Calculated properties

AuIrNb2 (space group P4/mmm, no. 123) by r²SCAN => formation energy -0.40 eV/atom
Y2HoCs3S6 (space group C2/m, no. 12) by r2SCAN+rVV10 => formation energy -2.18 eV/atom
Na4SrGe2Se6 (space group C2) by r2SCAN+rVV10 => formation energy -1.19 eV/atom
Cu6Ba2As3 (space group P-62m, no. 189) by r²SCAN => formation energy -0.48 eV/atom
L21 AlMnRh2 by r²SCAN => formation energy -0.85 eV/atom
Cu3AgO2 (space group R-3m, no. 166) by r²SCAN => formation energy -0.44 eV/atom
NbLi3S4 (space group I-43m, no. 217) by r²SCAN => formation energy -1.35 eV/atom
CrSi2-type Al2W by r²SCAN => formation energy -0.02 eV/atom
YK2Cs3F9 (space group P-3m1, no. 164) by r²SCAN => formation energy -3.13 eV/atom
Cu2UP2 (space group P-3m1, no. 164) by r²SCAN => formation energy -0.73 eV/atom
HgGdCsTe3 (space group Cmcm, no. 63) by r2SCAN+rVV10 => formation energy -1.18 eV/atom
Th2YB6C3 (space group P6/mmm, no. 191) by r²SCAN => formation energy -0.63 eV/atom
ZnCu4S4 (space group I-42m, no. 121) by r²SCAN => formation energy -0.34 eV/atom
In3Y2Ca2 (space group R-3m, no. 166) by r²SCAN => formation energy -0.48 eV/atom
InMgCa (space group P4/nmm, no. 129) by r²SCAN => formation energy -0.41 eV/atom
Ni4CaAs2 (space group P42/mnm, no. 136) by r²SCAN => formation energy -0.53 eV/atom